Calculated properties

scalar-relativistic r²SCAN gives an isolated pair of neutral S and Ag atoms (lowest electronic state found, spin-unrestricted) an expectation value of the total spin-squared operator S² at r = 1.2 Å of 0.76, an expectation value of the total spin-squared operator S² at r = 1.3 Å of 0.76, an expectation value of the total spin-squared operator S² at r = 1.4 Å of 0.76, an expectation value of the total spin-squared operator S² at r = 1.5 Å of 0.76, an expectation value of the total spin-squared operator S² at r = 1.6 Å of 0.76 and an expectation value of the total spin-squared operator S² at r = 1.8 Å of 0.76.
scalar-relativistic r²SCAN gives the krypton–antimony neutral-atom pair in isolation (lowest electronic state found, spin-unrestricted) an expectation value of the total spin-squared operator S² at r = 0.7 Å of 3.76, an expectation value of the total spin-squared operator S² at r = 0.8 Å of 0.76, an expectation value of the total spin-squared operator S² at r = 0.9 Å of 0.76, an expectation value of the total spin-squared operator S² at r = 1 Å of 0.76, an expectation value of the total spin-squared operator S² at r = 1.1 Å of 0.76 and an expectation value of the total spin-squared operator S² at r = 1.2 Å of 0.76.